Calculated properties

Within r²SCAN+D3(BJ), Cu2InLuO4 [P-3m1] is found to have a min. optical phonon freq. at Γ (imag. as negative) of 31.06 cm⁻¹.